Simulation summary

With DFT-r2SCAN, we obtain for Al segregated at the Σ7 (321)[-111] symmetric tilt grain boundary in fcc Ir (one impurity atom per 0.83 nm²) (remark: this method missed its lab check) a segregation energy from a substitutional site in bulk Ir (negative if bound) (most stable site) of -0.08 eV.
Calculations on Zn at the coincidence interface of Ir(111) with Ta-terminated WC-type TaN(0001) (one solute atom per 1.02 nm², matched at 16:13 surface cells, rotated by 13.9°, TaN strained by 2.7% and 2.7%) with RPBE (remark: not checked against measurements; an idealized interface, with no sites tried inside the TaN) yield a segregation energy from a substitutional site in bulk Ir (negative if bound) (most stable site) of -0.25 eV.